DFT results

## D019 Ti₃In, (10-10) facet, 10.1 Å thick layer
r2SCAN results
specific surface energy: 1.81 J/m2